crystal	space group	system	method	calculated band gap [eV]	observed
BAl$_2$N$_3$	#9	-	HSE06	4.21	-
Pb$_4$ZnS$_2$Te$_3$	#160	-	PBE0	1.94	-
ordered CsAgSe$_{0.5}$Te$_{0.5}$	#99	-	HSE06	1.67	-
LaFBrI	R3m	-	LAK	3.49	-
SrPdAs	#194	-	GAM	0.00	-
ordered ThNBr$_{0.25}$Cl$_{0.75}$	#107	-	PBEsol	2.29	-
HfZr2S3Se3	P3m1	-	RS-DDH	1.22	-
barium molybdate(VI) (BaMoO$_4$)	#63	on the lattice of SrMoO4	DD-PBE0	6.38	unstrained BaMoO4 (scheelite, I41/a): optical gap 4.47 eV (powder, ball-milled 30 min at 850 rpm, crystallite size 27 nm, UV-Vis absorption)
HfWGaC	#164	-	PBEsol	0.00	-
BaFCl	#129	-	DD-PBE0	8.19	-
Na2LiBi	P63/mmc	-	PBEsol	0.00	-
ordered In$_{0.25}$Ga$_{0.75}$P$_{0.5}$Sb$_{0.5}$	#38	-	HSE06	0.34	-
ScPtRhIn	#216	-	HSE12	0.00	-
BAl$_5$N$_4$P$_2$	#156	-	HSE06	0.00	-
CdSnPAs	I212121	-	optB86b-vdW	0.00	-
K$_2$AuCuS$_2$	#12	on the lattice of K2AuCuSe2	HSE06	2.36	-